Simulation summary

K2NiF4-type Sr2CrO4 by r2SCAN => transparency bandwidth above the lowest plasmon energy 0.26 eV, chroma 9, CIELAB lightness 50, a* -5, colour coordinate b* 8, smallest principal value of ħω_p 0.10 eV
Ba4HgO (Cmcm) by r2SCAN => transparency bandwidth above the lowest plasmon energy 0.00 eV, width of the hyperbolic energy window 0.00 eV, chroma 12, CIELAB lightness 73, a* 4, colour coordinate b* 11
NaSc2S3 (P63/mmc, No. 194) by r2SCAN => transparency bandwidth above the lowest plasmon energy 0.99 eV, width of the hyperbolic energy window 0.77 eV, chroma 23, CIELAB lightness 39, a* 5, colour coordinate b* -23
Sc2ZrN3 (Immm, No. 71) by r2SCAN+rVV10 => transparency bandwidth above the lowest plasmon energy 0.61 eV, width of the hyperbolic energy window 0.00 eV, chroma 60, CIELAB lightness 38, a* 56, colour coordinate b* -19